Relaxed structures from a DFT study of these cases:
- MoCl5 adsorbed on Si0.5Ge0.5(100), with OH on each dimer's Si and H on its Ge, on alternate sides of the row
- the reaction O-H* + MoCl5 → O-MoCl4* + HCl on Si0.5Ge0.5(100), with OH on each dimer's Si and H on its Ge, on alternate sides of the row
- the reaction Ge-H* + MoCl5 → Ge-MoCl4* + HCl on Si0.5Ge0.5(100), with OH on each dimer's Si and H on its Ge, on alternate sides of the row
- the reaction MoCl5 → MoCl4* + Cl* (opening one of the surface's Si-Ge bonds) on Si0.5Ge0.5(100), with OH on each dimer's Si and H on its Ge, on alternate sides of the row

They can include metastable forms and reference structures, such as a clean host or a free molecule. Learned potentials proposed many of the starting structures, and made any amorphous part.

A slab (Ge28H24O4Si28), relaxed in r2SCAN+rVV10 with the first 32 atoms held:
84
Lattice="11.0667 0 0 0 11.0667 0 0 0 30" pbc="T T F"
H 3.598 0.842 6.015
H 9.121 0.841 6.006
H 4.704 1.916 6.021
H 10.257 1.954 6.036
H 0.807 3.582 6.037
H 6.372 3.599 6.017
H 1.93 4.685 6.029
H 7.483 4.721 6.046
H 9.133 6.326 6.044
H 3.584 6.371 6
H 4.724 7.488 6.036
H 10.237 7.505 6.044
H 0.831 9.102 6.049
H 6.342 9.119 6.042
H 1.928 10.234 6.017
H 7.467 10.225 6.018
Ge 2.767 0 6.959
Ge 8.3 0 6.959
Si 0 2.767 6.959
Ge 5.533 2.767 6.959
Ge 2.767 5.533 6.959
Si 8.3 5.533 6.959
Si 0 8.3 6.959
Si 5.533 8.3 6.959
Si 1.383 1.383 8.343
Ge 6.917 1.383 8.343
Si 4.15 4.15 8.343
Ge 9.683 4.15 8.343
Si 1.383 6.917 8.343
Si 6.917 6.917 8.343
Ge 4.15 9.683 8.343
Ge 9.683 9.683 8.343
Si 2.723 2.808 9.674
Si 0.047 5.516 9.702
Ge 5.537 5.53 9.722
Ge 2.755 8.276 9.742
Si 8.257 8.305 9.688
Si 5.547 11.05 9.714
Ge 0 0.042 9.762
Ge 8.333 2.739 9.787
Ge 4.116 1.389 10.988
Ge 9.662 6.904 10.99
Si 1.365 4.131 11.129
Si 6.936 4.159 11.065
Si 1.398 9.697 11.06
Si 9.716 1.396 11.226
Ge 4.164 6.915 11.218
Ge 6.906 9.67 11.165
Ge 5.537 2.772 12.377
Si 8.283 5.541 12.362
Ge 11.054 8.323 12.374
Si 2.772 11.054 12.359
Si 0.035 2.768 12.57
Ge 2.726 5.492 12.61
Si 5.538 8.307 12.631
Ge 8.338 11.061 12.631
Si 1.445 1.286 13.811
Si 6.987 6.847 13.839
Si 4.088 9.767 13.838
Ge 6.833 1.426 13.947
Ge 9.643 4.237 13.856
Ge 1.291 6.977 13.938
Si 9.768 9.612 13.916
Ge 4.225 4.091 13.953
Si 4.986 0.455 15.129
Ge 3.251 2.177 15.125
Si 6.07 5.095 15.125
Ge 8.788 7.789 15.126
Ge 2.265 8.88 15.117
Si 0.494 10.594 15.08
Ge 7.779 3.324 15.154
Si 10.515 6.06 15.156
H 2.823 2.507 16.573
H 8.184 2.991 16.601
O 5.728 5.672 16.642
H 8.361 8.158 16.555
H 2.664 8.547 16.565
O 0.01 11.025 16.608
O 5.278 0.091 16.72
O 10.801 5.697 16.746
H 0.354 4.986 16.926
H 5.923 10.469 16.902
H 0.69 0.296 17.197
H 5.479 5.03 17.311

A slab (Cl4Ge28H23MoO4Si28, net moment 2 μB), relaxed in r2SCAN+rVV10 with the first 32 atoms held:
88
Lattice="11.0667 0 0 0 11.0667 0 0 0 30" pbc="T T F"
H 3.598 0.842 6.015
H 9.121 0.841 6.005
H 4.704 1.916 6.021
H 10.257 1.954 6.036
H 0.807 3.582 6.037
H 6.372 3.599 6.017
H 1.93 4.685 6.029
H 7.483 4.721 6.046
H 9.133 6.326 6.044
H 3.584 6.371 6
H 4.724 7.489 6.036
H 10.237 7.505 6.044
H 0.831 9.102 6.049
H 6.342 9.119 6.042
H 1.928 10.234 6.017
H 7.467 10.225 6.018
Ge 2.767 0 6.959
Ge 8.3 0 6.959
Si 0 2.767 6.959
Ge 5.533 2.767 6.959
Ge 2.767 5.533 6.959
Si 8.3 5.533 6.959
Si 0 8.3 6.959
Si 5.533 8.3 6.959
Si 1.383 1.383 8.343
Ge 6.917 1.383 8.343
Si 4.15 4.15 8.343
Ge 9.683 4.15 8.343
Si 1.383 6.917 8.343
Si 6.917 6.917 8.343
Ge 4.15 9.683 8.343
Ge 9.683 9.683 8.343
Si 2.726 2.805 9.684
Si 0.052 5.512 9.713
Ge 5.534 5.53 9.728
Ge 2.751 8.275 9.749
Si 8.259 8.303 9.693
Si 5.541 11.054 9.728
Ge 0.002 0.045 9.768
Ge 8.333 2.744 9.792
Ge 4.112 1.389 11.009
Ge 9.667 6.9 10.988
Si 1.368 4.126 11.14
Si 6.941 4.166 11.066
Si 1.4 9.697 11.063
Si 9.721 1.412 11.223
Ge 4.152 6.91 11.221
Ge 6.904 9.672 11.164
Ge 5.546 2.779 12.389
Si 8.295 5.539 12.373
Ge 11.063 8.31 12.376
Si 2.758 11.055 12.386
Ge 8.346 0.009 12.64
Si 0.034 2.777 12.615
Si 5.528 8.303 12.642
Ge 2.718 5.483 12.661
Si 1.435 1.285 13.849
Si 6.985 6.851 13.823
Si 4.075 9.751 13.845
Ge 6.849 1.445 13.949
Ge 9.644 4.25 13.892
Si 9.78 9.62 13.888
Ge 4.247 4.093 13.982
Ge 1.276 6.975 13.969
Si 5.012 0.421 15.148
Ge 8.74 7.854 15.119
Si 0.476 10.588 15.134
Ge 3.267 2.145 15.155
Ge 7.775 3.339 15.213
Si 6.09 5.128 15.178
Si 10.441 6.129 15.226
Ge 2.253 8.884 15.172
H 8.296 8.244 16.527
H 8.218 2.967 16.631
O 5.786 5.803 16.635
H 2.677 8.523 16.599
O 5.384 10.929 16.641
O 11.039 10.924 16.651
O 10.635 5.893 16.824
Cl 0.467 2.94 16.876
H 0.137 0.748 17.001
H 0.054 5.102 17.112
H 5.454 0.53 17.339
H 5.459 5.216 17.331
Mo 2.817 2.935 17.517
Cl 2.707 5.195 17.776
Cl 5.175 2.873 17.883
Cl 2.441 1.191 18.893

A slab (Ge28H24O4Si28), relaxed in r2SCAN+rVV10 with the first 32 atoms held:
84
Lattice="11.0667 0 0 0 11.0667 0 0 0 30" pbc="T T F"
H 3.598 0.842 6.015
H 9.121 0.841 6.006
H 4.704 1.916 6.021
H 10.257 1.954 6.036
H 0.807 3.582 6.037
H 6.372 3.599 6.017
H 1.93 4.685 6.029
H 7.483 4.721 6.046
H 9.133 6.326 6.044
H 3.584 6.371 6
H 4.724 7.488 6.036
H 10.237 7.505 6.044
H 0.831 9.102 6.049
H 6.342 9.119 6.042
H 1.928 10.234 6.017
H 7.467 10.225 6.018
Ge 2.767 0 6.959
Ge 8.3 0 6.959
Si 0 2.767 6.959
Ge 5.533 2.767 6.959
Ge 2.767 5.533 6.959
Si 8.3 5.533 6.959
Si 0 8.3 6.959
Si 5.533 8.3 6.959
Si 1.383 1.383 8.343
Ge 6.917 1.383 8.343
Si 4.15 4.15 8.343
Ge 9.683 4.15 8.343
Si 1.383 6.917 8.343
Si 6.917 6.917 8.343
Ge 4.15 9.683 8.343
Ge 9.683 9.683 8.343
Si 2.723 2.809 9.674
Si 0.047 5.517 9.703
Ge 5.536 5.531 9.722
Ge 2.755 8.275 9.743
Si 8.257 8.304 9.688
Si 5.547 11.05 9.714
Ge 0.003 0.04 9.76
Ge 8.333 2.738 9.787
Ge 4.114 1.388 10.987
Ge 9.663 6.904 10.991
Si 1.366 4.134 11.129
Si 6.936 4.16 11.063
Si 1.398 9.695 11.062
Si 9.719 1.394 11.223
Ge 4.164 6.915 11.22
Ge 6.903 9.667 11.165
Ge 5.531 2.778 12.373
Si 8.28 5.543 12.362
Ge 11.054 8.321 12.378
Si 2.772 11.053 12.359
Si 0.037 2.767 12.565
Ge 2.725 5.495 12.615
Si 5.537 8.305 12.636
Ge 8.343 11.056 12.625
Si 1.451 1.291 13.809
Ge 9.645 4.236 13.849
Si 6.99 6.85 13.844
Si 4.08 9.761 13.84
Ge 6.836 1.428 13.925
Ge 1.287 6.977 13.946
Si 9.768 9.609 13.919
Ge 4.224 4.094 13.957
Si 5.015 0.431 15.112
Ge 3.269 2.166 15.123
Ge 7.778 3.32 15.14
Si 6.074 5.095 15.124
Ge 8.787 7.791 15.136
Ge 2.257 8.884 15.127
Si 0.491 10.605 15.076
Si 10.507 6.055 15.157
H 2.834 2.494 16.573
H 8.174 2.969 16.589
O 5.752 5.658 16.649
H 8.363 8.154 16.564
H 2.652 8.551 16.575
O 5.387 10.968 16.639
O 0.005 11.058 16.599
O 10.783 5.67 16.745
H 0.329 4.949 16.914
H 6.137 0.315 17.074
H 0.672 0.405 17.153
H 5.432 5.024 17.296

A slab (Cl5Ge28H24MoO4Si28, net moment 1 μB), relaxed in r2SCAN+rVV10 with the first 32 atoms held:
90
Lattice="11.0667 0 0 0 11.0667 0 0 0 30" pbc="T T F"
H 3.598 0.842 6.015
H 9.121 0.841 6.006
H 4.704 1.916 6.021
H 10.257 1.954 6.036
H 0.807 3.582 6.037
H 6.372 3.599 6.017
H 1.93 4.685 6.029
H 7.483 4.721 6.046
H 9.133 6.326 6.044
H 3.584 6.371 6
H 4.724 7.488 6.036
H 10.237 7.505 6.044
H 0.831 9.102 6.049
H 6.342 9.119 6.042
H 1.928 10.234 6.017
H 7.467 10.225 6.018
Ge 2.767 0 6.959
Ge 8.3 0 6.959
Si 0 2.767 6.959
Ge 5.533 2.767 6.959
Ge 2.767 5.533 6.959
Si 8.3 5.533 6.959
Si 0 8.3 6.959
Si 5.533 8.3 6.959
Si 1.383 1.383 8.343
Ge 6.917 1.383 8.343
Si 4.15 4.15 8.343
Ge 9.683 4.15 8.343
Si 1.383 6.917 8.343
Si 6.917 6.917 8.343
Ge 4.15 9.683 8.343
Ge 9.683 9.683 8.343
Si 2.716 2.813 9.671
Si 0.051 5.511 9.702
Ge 5.543 5.514 9.716
Si 8.262 8.301 9.682
Si 5.547 11.052 9.715
Ge 0.015 0.038 9.76
Ge 8.319 2.744 9.793
Ge 2.746 8.296 9.75
Ge 4.105 1.394 10.979
Ge 9.668 6.901 10.982
Si 1.36 4.12 11.138
Si 6.909 4.142 11.099
Si 1.412 9.728 11.103
Si 9.723 1.391 11.198
Ge 4.167 6.907 11.18
Ge 6.917 9.671 11.15
Si 2.786 0.053 12.418
Ge 5.483 2.748 12.423
Si 8.284 5.537 12.352
Ge 11.053 8.325 12.372
Si 0.013 2.753 12.573
Ge 2.734 5.498 12.585
Si 5.551 8.279 12.578
Ge 8.377 11.051 12.603
Si 6.997 6.849 13.816
Si 4.099 9.717 13.777
Si 1.403 1.303 13.886
Ge 6.891 1.433 13.9
Ge 9.615 4.213 13.856
Ge 1.312 6.977 13.914
Si 9.789 9.614 13.926
Ge 4.212 4.127 13.988
Si 6.074 5.127 15.132
Si 10.513 6.061 15.078
Ge 8.79 7.793 15.119
Ge 2.296 8.863 15.089
Si 0.532 10.536 15.132
Si 5.513 11.008 15.109
Ge 7.729 3.342 15.153
Ge 2.6 2.846 15.324
H 1.327 4.127 15.523
O 6.509 10.101 16.045
Cl 4.299 1.035 16.474
H 2.715 8.601 16.536
H 8.018 3.004 16.614
O 10.936 5.566 16.648
H 8.418 8.085 16.576
H 6.139 9.398 16.59
O 5.888 5.64 16.681
O 0.282 10.703 16.743
Cl 10.661 2.604 16.915
Cl 2.831 5.843 16.952
H 0.046 0.516 17.074
H 5.01 5.538 17.078
Mo 1.377 4.053 17.294
H 10.58 5.956 17.463
Cl 2.703 2.723 18.628
Cl 0.523 4.889 19.337
